With r²SCAN+rVV10, we obtain for Ba1 S4 W1(011) surface (space group No. 14) (terminated by S over S, Ba, W and S) a calculated band gap energy at the crystal face of 2.01 eV. With r²SCAN+rVV10, we obtain for Bi3 Sb1 Te6(10-2) surface (space group No. 11) (terminated by Te over Te and SbTe2) a calculated band gap energy at the crystal face of 0.64 eV. Calculations on Ca2 S5 Sn2(100) surface (space group No. 36) (terminated by Ca2 S5 Sn2 over Ca2 S5 Sn2) with r²SCAN+rVV10 yield a calculated band gap energy at the crystal face of 0.86 eV. Calculations on Cs1 Dy1 Mo2 O8(10-1) surface (space group No. 13) (terminated by a half-occupied layer of O over O) with r²SCAN (remark: 4f levels left out) yield a calculated band gap energy at the crystal face of 3.75 eV. With r²SCAN+rVV10, we obtain for In1 K2 Na1 Sb2(010) surface (space group No. 64) (terminated by K over Sb) a calculated band gap energy at the crystal face of 1.08 eV. With r²SCAN+U, we obtain for the (110) surface plane of nickel(II) niobate (NiNb2O6) (space group No. 136) (terminated by 2 O over O) a calculated band gap energy at the crystal face of 2.18 eV. Calculations on F1 Sb3 Sr5(001) surface (space group No. 140) (terminated by a half-occupied layer of SbF over 2 Sr) with r²SCAN+rVV10 yield a calculated band gap energy at the crystal face of 0.62 eV. With r²SCAN+rVV10, we obtain for Bi2 Ca1 F12(010) surface (space group No. 2) (terminated by 2 F over Bi, 4 F and Ca) a calculated band gap energy at the crystal face of 2.93 eV.